DFT results

Compound  Symmetry  Method  B0 [GPa]
rhombohedral Ba2PtGa  R3m, no. 160  r²SCAN+rVV10  16
orthorhombic CaHfO3  Pnma  DFT (PBEsol)  166
NbReSi  Ima2  DFT (r2SCAN)  259
RbSbF5  P1  r²SCAN+rVV10  19
orthorhombic Bi2In3S7  Cmc2_1, no. 36  r²SCAN+rVV10  60
NaMnO2  Pmmn  r²SCAN+U  104
Sc2N  P-3m1  DFT (r2SCAN)  103
orthorhombic MnAg20Au15  Pmm2, no. 25  DFT (r2SCAN)  122
trigonal CaLa2In3  P-3m1, no. 164  r²SCAN+rVV10  49
CaTi2SnO6  Pmc21  DFT (r2SCAN)  122
monoclinic Cu8FeAl15O32  C2/m, no. 12  r²SCAN+U  203
orthorhombic Na3SrTa4O12  Amm2, no. 38  DFT (r2SCAN)  147
monoclinic CoSbSe  P2/m, no. 10  r²SCAN+rVV10  106
MgPd3  Imm2  DFT (r2SCAN)  142
tetragonal HfVGe  P4/nmm, no. 129  DFT (PBEsol)  168
Ni2V4O9  Cc  r²SCAN+U  211
orthorhombic Y2OsC2  Pnma, no. 62  r²SCAN+rVV10  143
monoclinic TlAgCdTe3  Cm, no. 8  r²SCAN+rVV10  41
monoclinic BiIn7V8O28  C2, no. 5  DFT (r2SCAN)  126
triclinic Mn16SnSi15O48  P1, no. 1  r²SCAN+U  93
NaCdSbS3  C2/c  r²SCAN+rVV10  29
Cu2GeSe2S  Imm2  r²SCAN+rVV10  75
anti-Th3P4-type Gd4Sb3  -  r²SCAN+rVV10  69
monoclinic ZnBeGe2N4  Pc, no. 7  r²SCAN+rVV10  199